## Nb2Zr4CN5 (space group Pm), (100) in-plane biaxial strain of -2%
SevenNet-l3i5 (machine-learned potential) results
total energy per atom referenced to zero strain: 13.03 meV atom⁻¹
average of the two in-plane principal stresses (tension taken as positive): -8.949 GPa

## TiSiO4 (space group Cmmm), (010) in-plane biaxial strain of +1.6%
rigid-ion Morse (force field) results
total energy per atom referenced to zero strain: 9.397 meV atom⁻¹
average of the two in-plane principal stresses (tension taken as positive): 9.744 GPa